Computed values

SiI(CH3)3(a) → Si(CH3)3(a) + I(a) on the Cu(111) facet / optB88-vdW//rev-vdW-DF2 (remark: not checked against measurements) / ΔE of reaction with adsorbates at infinite separation -0.58 eV
a-SiO2 (4.1 OH/nm²), reaction [C11H19O2]* + HfCp(NMe2)3 → NMe2* + [C11H19O2]Hf(C5H5)(NMe2)2* (HfCp(NMe2)3 = (cyclopentadienyl)tris(dimethylamido)hafnium) at a full inhibitor layer of 2,2,6,6-tetramethyl-3,5-heptanedione (enol) (bound by Hthd + OH* → C11H19O2* + H2O; 1.4 per nm²), less one molecule per cell,, supercell area of 1.45 nm² / HSE06-D3(BJ)//r2SCAN+rVV10 (remark: not checked against measurements; one patch of a glass that a learned potential made; other bonds change too; the slab has a lower form) / E(adsorbed products) − E(separated reactants) -2.07 eV
reaction AlH(Me-amd)* → Al(Me-amd)* + H* on Ir(111), Me-amd: N,N'-dimethylacetamidinate / optB88-vdW//rev-vdW-DF2 (remark: this method puts whole depositions too far uphill; a bond is so stretched that an adsorbate may be little more than its pieces) / ΔE of reaction with adsorbates at infinite separation 0.08 eV
the reaction H2* + F* → HF* + H* on Al-terminated Al3Ta(110) / RPBE//rev-vdW-DF2 (remark: not checked against measurements) / ΔE of reaction with adsorbates at infinite separation 1.40 eV
*HCHO → *CH2 + *O on NiSi2(111) (Si-terminated) / RPBE//rev-vdW-DF2 (remark: not checked against measurements) / ΔE of reaction with adsorbates at infinite separation 0.09 eV
model native oxide of W: a-WO3, 4.1 OH nm⁻², reaction aniline → NHPh* + H* (by N-H scission), supercell area of 1.46 nm² / HSE06-D3(BJ)//r2SCAN+rVV10 (remark: not checked against measurements; one patch of a glass that a learned potential made) / E(adsorbed products) − E(separated reactants) -0.52 eV
reaction CoCp(CO)* → Co(CO)* + (Cp)* on Al/Co-terminated CoAl(110) / optB88-vdW//rev-vdW-DF2 (remark: this method puts whole depositions too far uphill) / ΔE of reaction with adsorbates at infinite separation 1.00 eV
CH3N(CH3)CH2CH(CH2)O* → CH3N(CH3)CH2CHCH2* + O* on the Al-terminated θ-CuAl2(001) surface / rev-vdW-DF2 (remark: not checked against measurements; the surface itself rearranges) / ΔE of reaction with adsorbates at infinite separation -1.13 eV
amorphous Si52N56H16 (a model of Si-rich SiN:H at 13 at.% H concentration), reaction Si-Si + H2O → Si-OH + H-Si of one molecule with one Si-Si bond, single reaction site chosen for low E_TS, 2.6 Å bond, first shell of attacked Si: 2 N and 2 Si, of leaving Si: 1 N and 3 Si, θ at the leaving atom = 109°, 112° and 126° relative to the bond / rev-vdW-DF2 on r2SCAN+rVV10 geometries (remark: the same calculation in r2SCAN+rVV10 missed its lab check on reaction energies; the glass is a bond-switching model) / overall reaction energy from the free gas molecule and guest-free glass to the product (negative if downhill) -0.87 eV
H-transfer step HCOOH(ad) + hfac(ad) → HCOO(ad) + hfacH(ad) on the (211) facet of Rh, Hhfac: hexafluoroacetylacetone (enol), hfac: hexafluoroacetylacetonate / RPBE//rev-vdW-DF2 (remark: not checked against measurements) / ΔE of reaction with adsorbates at infinite separation -0.98 eV
RhCl(PF3)* → Rh(PF3)* + Cl* step on the Si-terminated RhSi(011) slab (MnP prototype, axes b < a < c) / optB88-vdW//rev-vdW-DF2 (remark: this method puts whole depositions too far uphill) / ΔE of reaction with adsorbates at infinite separation -0.16 eV
a-Al2O3 (7.2 OH/nm²), reaction O-H* + Hf(NMe2)4 → O-Hf(NMe2)3* + HNMe2 (Hf(NMe2)4 = tetrakis(dimethylamido)hafnium) at a full inhibitor layer of acetic acid (bound by AcOH + OH* → C2H3O2* + H2O; 5.4 per nm²), less one molecule per cell,, supercell area of 1.11 nm² / HSE06-D3(BJ)//r2SCAN+rVV10 (remark: not checked against measurements; one patch of a glass that a learned potential made; the reference layer relaxed to a lower form; the slab has a lower form) / E(separated products) − E(separated reactants) 0.14 eV
*AlHF2 → *AlF2 + *H on Al3Ti(110) (Al-terminated) / r2SCAN+rVV10//rev-vdW-DF2 (remark: this method puts whole depositions too far uphill) / ΔE of reaction with adsorbates at infinite separation 0.08 eV
the reaction Ti(CH3CH(CH3)O)* + H* → Ti* + CH3CH(CH3)OH* on Si-terminated C49-TiSi2(021) (axes a < c < b) / RPBE//rev-vdW-DF2 (remark: this method puts whole depositions too far uphill) / ΔE of reaction with adsorbates at infinite separation 1.88 eV
organosilicate glass (SiCOH) with two methyl groups to three Si (modelled as Si27C18O45H54), reaction Si-O + NH3 → Si-NH2 + H-O of one molecule with one Si-O bond, at one 1.63 Å bond picked for a low transition state, with the attacked Si bonded to 4 O, and the leaving O to 2 Si at an angle of 126° to the bond / rev-vdW-DF2 on r2SCAN+rVV10 geometries (remark: the same calculation in r2SCAN+rVV10 missed its lab check on reaction energies; the glass is a bond-switching model) / overall reaction energy from the free gas molecule and guest-free glass to the product (negative if downhill) 0.13 eV
elementary step SiCl2OCH3* + * → CH3O* + SiCl2* on Si-terminated TaSi2(10-12) / r2SCAN+rVV10//rev-vdW-DF2 (remark: not checked against measurements) / ΔE of reaction with adsorbates at infinite separation 0.32 eV